Simulation summary

Q: What does HSE give for the (110) surface of CuMoO4 (space group Cmcm) (9.6 Å film) (remark: doubtful)?
A: The electron affinity is 4.04 eV.

Task: estimate the MS0 result for the Ti2HgBr4(010) surface (space group C2/m, monoclinic) (film thickness 8.6 Å).
Answer: electron affinity 3.77 eV

Q: What does HISS give for the (010) surface of orthorhombic-I ZrO2 (space group Pbca) (15.1 Å film)?
A: The electron affinity is 2.90 eV.
In the lab, ZrO2 (phase not stated) shows an electron affinity of 2.4 eV.

Task: estimate the MGGAC result for the (001) face of padmaite (PdBiSe) (film thickness 6.4 Å).
Answer: electron affinity 4.46 eV

Q: What does HSE12+SOC give for the Li2TlAsS4(100) surface (space group I-42m, tetragonal) (film thickness 6.6 Å)?
A: The electron affinity is 3.47 eV.

Q: What does GGA-PBEsol give for the Ca2Cu2AsSb(11-20) surface (space group P-6m2, hexagonal) (film thickness 8.6 Å)?
A: The electron affinity is 3.38 eV.

Task: estimate the HSE result for the Sc3InGaN5(010) surface (space group Imm2, orthorhombic) (film thickness 4.5 Å).
Answer: electron affinity 2.29 eV

Task: estimate the r2SCAN+rVV10 result for a sheet of GeO (space group Imm2) (1 layer).
Answer: electron affinity 2.92 eV

Task: estimate the MS0 result for the Ba2VO4(001) surface (space group I4/mmm, tetragonal) (film thickness 19.9 Å).
Answer: electron affinity 0.64 eV

Q: What does HSE give for the NaBeSb(11-20) surface (space group P6_3/mmc, hexagonal) (film thickness 4.1 Å)?
A: The electron affinity is 2.50 eV.

Q: What does r²SCAN give for the MgZnO2(100) surface (space group Pna2_1, orthorhombic) (film thickness 8.5 Å)?
A: The electron affinity is 3.22 eV.

Task: estimate the r²SCAN result for the In2GeSTe2(11-20) surface (space group P3m1, trigonal) (film thickness 6.2 Å).
Answer: electron affinity 4.15 eV

Task: estimate the HSE result for the NaSmTe2(11-20) surface (space group R-3m, rhombohedral) (film thickness 4.5 Å) (remark: doubtful).
Answer: electron affinity 4.49 eV

Q: What does N12-SX give for the (100) surface of BaCaPb (space group P4/nmm) (10.5 Å film)?
A: The electron affinity is 2.15 eV.

Q: What does GGA-PBEsol give for a (110) slab of Cs2RbScF6 (thickness t ≈ 13 Å (ordered-cell indices))?
A: The electron affinity is 1.42 eV.

Q: What does rVV10 give for a 2D slab of SiP (space group R3m, rhombohedral) (layer count 4) (remark: doubtful)?
A: The electron affinity is 4.62 eV.

Task: estimate the r2SCAN+D3(BJ) result for the Li2Ta3N5(110) surface (space group C2/m, monoclinic) (film thickness 7.7 Å).
Answer: electron affinity 2.85 eV

Q: What does HSE give for the Fr2TaOCl5(100) surface (space group I4mm, tetragonal) (film thickness 14.2 Å)?
A: The electron affinity is 3.48 eV.

Task: estimate the LDA result for a sheet of SiC (space group R3m) (2 layers) (remark: doubtful).
Answer: electron affinity 3.04 eV
As measured, SiC (phase not stated) has an electron affinity of 4 eV.

Task: estimate the HSE result for the (100) surface of KNa2CrO4 (space group I-42m) (11.5 Å film).
Answer: electron affinity 3.45 eV

Task: estimate the BEEF-vdW result for the Rb2YScS4(11-20) surface (space group P-3m1, trigonal) (film thickness 3.9 Å).
Answer: electron affinity 2.51 eV

Task: estimate the r²SCAN result for the HgGaSbTe(11-20) surface (space group R3m, rhombohedral) (film thickness 4.4 Å).
Answer: electron affinity 3.84 eV

Q: What does vdW-DF3-opt2 give for a sheet of SnGeO3 (space group P21/c) (1 layer)?
A: The electron affinity is 3.78 eV.

Task: estimate the HSE result for a (100) slab of Y2Ge3N4O3 (thickness: approx. 8 Å, indexing: ordered cell, substitution: P for outermost N).
Answer: electron affinity 5.04 eV